Simulation summary

compound & symmetry & case & functional & result \\
\hline
tetragonal ScFeC2 & P4/nmm & - & r2SCAN & enthalpy of formation -0.29 eV/atom \\
monoclinic Pt4B3 & C2/c & (001) surface, terminated by a half-occupied layer of B, with Pt beneath & r2SCAN & WF 4.57 eV \\
Ta1.5Nb0.5O5 & C2/c & random alloy & r2SCAN & cell volume per atom 12.0 Å^3/atom \\
hexagonal La(OH)3 & P63/m & (11-20) surface, ending in 2 H over O and O, from the bulk band edges & r2SCAN & ionisation energy 5.67 eV \\